Compound & System & Theory & Remark & pre-reaction adsorption energy, negative for a bound state [eV] & Energy of the product relative to the separated reactants [eV] \\
\hline
silicon (100)-(2×1) with a single hydrogen on each dimer atom & etch step (*Si)2(*SiH)Si(OH) + H2O2(g) → (*Si)2Si(OH)2 + *SiH(OH) (H2O2 breaking the Si-Si dimer bond), 1.18 nm² cell & rev-vdW-DF2//r²SCAN+rVV10 & not checked against measurements & -0.39 & -5.23 \\